DFT results

formula & symmetry & system & functional & remark & result & measured \\
\hline
rhombohedral SrHfNi2Sb2 & R3m, No. 160 & - & SevenNet-0 (machine-learned potential) & - & elastic constant C$_{44}$ 26.06 GPa & - \\
tetragonal AgInS$_2$ & - & - & PBEsol & - & cell parameter a 5.800 Å; lattice constant c 11.33 Å; D$_{calc}$ 4.999 g/cm^3; nearest-neighbor distance averaged over all atoms 2.484 Å; minimum distance from S to its nearest neighbors 2.476 Å; longest S–X distance (X = first-shell neighbor) 2.509 Å & a = 5.828, c = 11.19 Å (chalcopyrite, 298 K, low-temperature form), density 5 g/cm³ (chalcopyrite, X-ray) \\
lanthanum titanium gallium antimonide (LaTi$_2$Ga$_2$Sb) & P4mm & pressure: 2 GPa & MACE-MPA-0 (machine-learned potential) & - & cell volume per atom 21.6 Å3/atom & - \\
ZrTiSi4 & F222 & -1.2% uniaxial strain along [100] & PBE & - & density of states within about 0.2 eV of the Fermi energy 0.358 states/eV per atom; strain-induced change in total energy 2.014 meV atom⁻¹; axial stress under uniaxial loading (tensile positive) -3.349 GPa & - \\
intermetallic Pt$_7$FeNi$_8$ & Fmmm & - & MACE-MPA-0 (machine-learned potential) & - & incompressibility 222 GPa & - \\
K3Li3PAs & R3m & +1.6% biaxial strain in the (0001) plane & GW (G0W0@PBE) & - & calculated minimum vertical band gap 1.904 eV & - \\
strontium zirconium niobium oxide (Sr$_2$ZrNbO$_6$) & P4/mmm & - & PBE & - & cell parameter a 5.823 Å; lattice constant c 4.118 Å; D$_{calc}$ 5.415 g/cm^3; nearest-neighbor distance averaged over all atoms 2.210 Å & - \\
chromium telluride (Cr$_5$Te$_8$) & P$\bar{3}$m1 & pressure: 2 GPa & PBE & - & cell volume per atom 24.0 Å3/atom & - \\
ordered Sn$_{0.25}$Ge$_{0.75}$Se & Pm & at the lattice parameters of SnGe$_3$S$_4$ & rev-vdW-DF2 & doubtful: the gap is so narrow that the bands may be crossed or inverted & calculated minimum vertical band gap 0.422 eV & - \\
HfSiC$_2$ & P6$_3$mc & - & PBEsol & - & cell volume per atom 12.9 Å3/atom & - \\
spinel MgRh$_2$O$_4$ & - & - & PBEsol & doubtful & average high-frequency dielectric constant 7.231; static refractive index n(0) averaged over directions 2.689 & - \\
tantalum vanadium carbide (TaV$_3$C$_4$) & P$\bar{6}$m2 & - & LDA & without LO-TO splitting & highest Γ-point phonon frequency 796 1/cm & - \\
ordered Ge$_{0.5}$Si$_{0.5}$N & R3m & under biaxial strain of +2% in the (0001) plane & PBE+D3(BJ) & - & calculated minimum vertical band gap 2.178 eV & - \\
ordered Hf$_{0.25}$Zr$_{0.25}$Ti$_{0.5}$O$_2$ & P422 & -1.5% axial strain in the [110] direction & r2SCAN & - & mean ε$_{trans}$ 0.535 % & - \\
ordered Ba$_{0.5}$Ca$_{0.5}$TiO$_3$ & P4/mmm & +1.6% axial strain in the [110] direction & PBE & doubtful & hole effective mass (harmonic mean over directions) 1.315 m₀ & - \\
tetragonal BaTiO$_3$ & - & under biaxial strain of +1% in the (110) plane & PBEsol & - & calculated minimum vertical band gap 2.297 eV & unstrained BaTiO3 (tetragonal, P4mm): smallest direct gap 3.05 eV (single crystal, 298 K, from k^2 extrapolation, optical absorption edge) \\
ordered Cd$_{0.5}$Zn$_{0.5}$S & R3m & - & PET-OMat-S (machine-learned potential) & - & softest optical mode frequency at q = 0 (negative if unstable) 55.15 1/cm & - \\
ordered PbZr$_{0.5}$Ti$_{0.5}$O$_3$ & Amm2 & uniaxial ε_[100] = +2%, ε$_⊥$ = 0 & PBE & - & calculated E$_{gap}$ 2.20 eV & - \\
yttrium scandium indium nitride (YScInN$_3$) & P3m1 & [11$\bar{2}$0]–[0001] shear strain: +3.6% & PBE & without LO-TO splitting & highest Γ-point phonon frequency 576 1/cm & - \\
gallium aluminum phosphide (GaAl$_2$P$_3$) & P3m1 & (0001) in-plane biaxial strain of -2.4%, no out-of-plane cell relaxation & PBEsol+D3 & - & hole effective mass (harmonic mean over directions) 0.301 m₀ & - \\
In$_3$Ga$_3$P$_4$As$_2$ & Cm & - & GFN1-xTB (tight binding) & - & cell volume per atom 24.3 Å3/atom & - \\
potassium lanthanum hafnium oxide (KLaHf$_2$O$_6$) & I$\bar{4}$2m & - & r²SCAN+D3(BJ) & - & cell volume per atom 13.5 Å3/atom & - \\
ordered Mg$_{0.5}$Zn$_{0.5}$O & C2/m & +1% axial strain in the [001] direction & PBEsol & - & longest Zn–X distance (X = first-shell neighbor) 2.147 Å; mean ε$_{trans}$ -0.258 % & - \\
LiFe$_6$Ge$_3$Si & R3m & -3.6% axial strain in the [0001] direction & PBEsol & - & density of states within about 0.4 eV of the Fermi energy 0.790 states/eV per atom; DOS spin polarization near E$_F$ -45.48 %; maximum spin magnetic moment on a single atom 1.717 μB & - \\